1. phosphosilicate glass with one P to eight Si (modelled as Si32P4O74), reaction Si-O + CH3OH → Si-OCH3 + H-O of one molecule with one Si-O bond, at one 1.61 Å bond picked as typical, with the attacked Si bonded to 4 O, and the leaving O to 2 Si at an angle of 162° to the bond, before the molecule comes: r2SCAN+rVV10 (remark: the glass is a bond-switching model) Bader charge of the attacked Si 3.28 e, Bader charge of the leaving O -1.64 e
2. hydrogenated amorphous silicon (a-Si:H) containing 10% hydrogen (H₁₂Si₁₀₈ supercell), reaction Si-H + H2S → Si-SH + H2 of one molecule with one Si-H bond, at one 1.5 Å bond picked for a low product, with the attacked Si bonded to 1 H and 3 Si, and the leaving H to 1 Si, at the transition state: r2SCAN+rVV10 (remark: a learned potential made the glass) Bader charge of the attacked Si 0.57 e, Bader charge of the leaving H -0.52 e, Bader charge of the molecule's S -0.31 e, Bader charge of the transferred H 0.20 e
3. amorphous Y₂Si₂O₇ network, reaction Si-O + NH3 → Si-NH2 + H-O of one molecule with one Si-O bond, at one 1.61 Å bond picked for a low transition state, with the attacked Si bonded to 4 O, and the leaving O to 1 Si and 2 Y at angles of 88° and 141° to the bond, with the molecule beside it, before it reacts: r2SCAN+rVV10 (remark: a learned potential made the glass; other bonds change too) Bader charge of the attacked Si 3.22 e, Bader charge of the leaving O -1.56 e, Bader charge of the molecule's N -1.34 e, Bader charge of the transferred H 0.45 e
4. BSG dielectric containing four boron atoms per 15 silicon atoms (represented by Si₃₀B₈O₇₂), reaction Si-O + HCl → Si-Cl + H-O of one molecule with one Si-O bond, at one 1.62 Å bond picked for a low transition state, with the attacked Si bonded to 4 O, and the leaving O to 1 B and 1 Si at an angle of 136° to the bond, in the product: r2SCAN+rVV10 (remark: the glass is a bond-switching model) Bader charge of the attacked Si 3.18 e, Bader charge of the leaving O -1.45 e, Bader charge of the molecule's Cl -0.74 e, Bader charge of the transferred H 0.64 e
5. methylated silica glass (SiCOH) with three Si atoms per methyl group (simulation cell Si₃₀C₁₀O₅₅H₃₀), reaction Si-CH3 + H2S → Si-SH + CH4 of one molecule with one Si-CH3 bond, transition-state structure for one Si–C bond (initially 1.84 Å) chosen for its low-lying TS, where the attacked Si has 3 O and 1 C neighbors and the leaving C has 3 H and 1 Si, at 111°, 111° and 111° to the bond: r2SCAN+rVV10 (remark: the glass is a bond-switching model) Bader charge of the attacked Si 3.14 e, Bader charge of the leaving C -0.55 e, Bader charge of the molecule's S -0.50 e, Bader charge of the transferred H 0.13 e
6. regular-density glassy SiO₂ (structure created by bond switching), reaction Si-O + H2 → Si-H + H-O of one molecule with one Si-O bond, product structure from scission of a representative 1.61 Å bond in a 146° Si–O–Si bridge, target Si originally bound to 4 O, departing O to 2 Si: r2SCAN+rVV10 (remark: the glass is a bond-switching model) Bader charge of the attacked Si 3.12 e, Bader charge of the leaving O -1.44 e, Bader charge of the molecule's attacking H -0.65 e, Bader charge of the transferred H 0.64 e
7. amorphous silicon oxycarbide with 9% C and no H (modelled as Si42C10O64), reaction Si-O + HBr → Si-Br + H-O of one molecule with one Si-O bond, at one 1.63 Å bond picked as typical, with the attacked Si bonded to 4 O, and the leaving O to 2 Si at an angle of 134° to the bond, before the molecule comes: r2SCAN+rVV10 (remark: the glass is a bond-switching model) Bader charge of the attacked Si 3.26 e, Bader charge of the leaving O -1.63 e